Simulation summary

tetragonal Ti3P (P42/n), (210)-oriented surface by r²SCAN -> E_surf 2.1 J m-2
tetragonal Hf3P (I-4), (312)-oriented surface by r²SCAN -> E_surf 2.1 J m-2
pyrochlore Tl2Ge2O7, (331)-oriented surface by r²SCAN (remark: may be polar) -> E_surf 1.2 J m-2
tetragonal Ni3P, (130)-oriented surface, spin-unpolarized by r²SCAN -> E_surf 1.9 J m-2
orthorhombic Be2RuNi2Tm (Cmmm), (100)-oriented surface, spin-unpolarized by DFT-LDA -> E_surf 2.6 J m-2
SiO2 (R-3m), (0001) surface by r²SCAN -> E_surf 0.0 J m-2 [observed: SiO2 (amorphous): mean surface energy = 0.259 J/m² (296 K, surface enthalpy, dried precipitated silica gel, heat of solution calorimetry)]
orthorhombic CoTa3B5 (Amm2), (113)-oriented surface by r²SCAN -> E_surf 2.5 J m-2
PbHg4CdZn3Sn3O16 (P2), (001) surface by r²SCAN -> E_surf 0.8 J m-2